First-principles data

HfZrO4 (P-1), Ba on Hf's site, an ordered alloy, in the growth that favours it most, with chemical potentials relative to the elements of -5.74 eV for Ba and -9.21 eV for Hf | r2SCAN with HSE06 band edges (remark: not converged with the cell's size; not checked against measurements) | formation energy with Fermi level at valence band top (charge 0): 5.74 eV | formation energy with Fermi level at valence band top (charge -2): 8.64 eV | formation energy with Fermi level in mid gap: 3.26 eV
isolated Ag adatom on clean m-HfO2(-111) | r2SCAN+rVV10 (remark: this method missed its lab check on barriers) | hopping diffusion barrier in the easiest direction: 0.344 eV | hopping diffusion barrier in the second easiest direction: 0.348 eV
O vacancy near the interface of SiO2 on relaxed Si0.25Ge0.75(001), 2.9 Å into the amorphous SiO2 from interface 2, at a site bonded to 2 Si | hybrid DFT (HSE06) (remark: one site in one model; one charge is only metastable; this method missed its lab check; includes rebonding) | mass-weighted displacement ΔQ between the charge states (+2/0): 16.0 amu^½ Å
protonolysis reaction GeH3OH(g) + H2O(g) → GeH2(OH)2(g) + H2(g) | CCSD(T)//ωB97X-D3(BJ) | reaction enthalpy at 298 K: -35.3 kJ/mol